Calculated properties

orthorhombic KCuS (space group Pnma, no. 62) was studied in PBE, where its calculated density equals 2.35 g/cm^3, its energy above the convex hull of competing phases equals 11 meV/atom and its cohesive energy of the solid equals 3.25 eV per atom.
TlTaO3 (space group Pm-3m) was studied in r2SCAN, where its magnetic moment equals 0.0 μB/atom.